r2SCAN+rVV10 gives triclinic C10H14MnN8O2 [P-1] a mean Mn Bader volume of 9.8 Å³, a mean C Bader volume of 7.9 Å³, a mean O Bader volume of 16.4 Å³, a mean N Bader volume of 16.7 Å³ and a mean H Bader volume of 6.1 Å³.
r2SCAN gives trigonal ZrCu2As2 [P-3m1] a mean Zr Bader volume of 14.3 Å³, a mean Cu Bader volume of 13.4 Å³ and a mean As Bader volume of 22.3 Å³.
r2SCAN+rVV10 gives monoclinic Cs(NH3)OH [P21/c] a mean Cs Bader volume of 33.7 Å³, a mean O Bader volume of 17.4 Å³, a mean N Bader volume of 17.0 Å³ and a mean H Bader volume of 2.6 Å³.
r2SCAN gives orthorhombic K2Be(C2O4)2 [Pnma] a mean K Bader volume of 19.4 Å³, a mean Be Bader volume of 1.4 Å³, a mean C Bader volume of 4.8 Å³ and a mean O Bader volume of 17.0 Å³.
r2SCAN gives orthorhombic GdY3V4O16 [C222] a mean Gd Bader volume of 13.8 Å³, a mean Y Bader volume of 12.0 Å³, a mean V Bader volume of 7.4 Å³ and a mean O Bader volume of 15.1 Å³.
r2SCAN gives orthorhombic NbCuZnGa [Pmmm] a mean Nb Bader volume of 14.9 Å³, a mean Cu Bader volume of 14.0 Å³, a mean Zn Bader volume of 13.8 Å³ and a mean Ga Bader volume of 15.4 Å³.
r2SCAN predicts that orthorhombic Ti3O3N2 [Cmcm] has a mean Ti Bader volume of 7.2 Å³, a mean O Bader volume of 14.0 Å³ and a mean N Bader volume of 13.9 Å³.
r2SCAN+U+rVV10 gives monoclinic LiV5Cl12 [C2/m] a mean Li Bader volume of 3.5 Å³, a mean V Bader volume of 10.7 Å³ and a mean Cl Bader volume of 27.2 Å³.